First-principles data

| crystal | system | theory | remark | isotropic hyperfine interaction with the indium-115 nucleus [MHz] | ¹¹⁵In hyperfine coupling tensor principal component (smallest in magnitude) [MHz] | principal ¹¹⁵In hyperfine coupling constant of intermediate magnitude [MHz] | ¹¹⁵In A-tensor principal value (largest by absolute value) [MHz] |
|---|---|---|---|---|---|---|---|
| a-InGaZnO$_4$ model prepared by cooling at 270 K/ps | In atom (neighbours O at 2.04, 2.05, 2.11, 2.20 and 2.36 Å; nearest metal Zn at 3.06 Å; 4.36 Å from the defect) at interstitial H (charge 0; as H on metal; nearest metals Zn at 1.8 Å, In at 2.1 Å, In at 2.7 Å, Ga at 3.2 Å and In at 3.5 Å) | r²SCAN | a learned potential made the glass; the structure isn't a minimum in HSE06; this method's Ga and In couplings were 30 to 70% too small in two measured radicals; the isotropic part lacks core polarization; this form is never the stable one in HSE06 | -40.7 | -38.7 | -41.2 | -42.3 |
| amorphous In-Ga-Zn oxide (In:Ga:Zn = 1:3:2) | In atom (neighbours O at 2.06, 2.08, 2.12, 2.14 and 2.32 Å; nearest metal In at 3.24 Å; 4.77 Å from the defect) at an O vacancy (charge +1; the missing O was bonded to 2 Ga and 1 Zn; nearest metals Ga at 1.7 Å, Ga at 1.7 Å, Zn at 2.6 Å, Ga at 3.3 Å and Zn at 3.5 Å) | LAK on r2SCAN geometries | not checked against measurements; a learned potential made the glass; the isotropic part lacks core polarization; this form is never the stable one in HSE06 | 63.6 | 60.3 | 60.5 | 69.9 |